Simulation summary

compound, symmetry, case, theory, remark, result
4H-SiC, P63mc, "S on C's site next to vanadium (V, which isn't a vacancy) on Si's site, 4H polytype, charge +3, on the C site with 4 Si at 1.89 Å and the Si site with 4 C at 1.88 to 1.89 Å, atom: V with 4 C at 1.90 to 2.19 Å, 1 S at 2.47 Å and 3 Si at 2.58 to 2.59 Å, part of the defect", r2SCAN, -, net Bader charge on V in the ground state 1.59 e
excess V atom in non-crystalline Zr41Si11N48, -, "starting positions at the largest voids, after relaxation, mean over sites", r2SCAN, a learned potential made the glass, "QB(V) at the TS of the lowest-Ea hop 1.08 e; Bader volume of V at the saddle point of the lowest-barrier hop 12.8 Å^3; μ(V) at the saddle point, lowest-barrier hop 2.20 μB; minimum V–neighbour separation at the saddle point of the most facile hop 2.03 Å"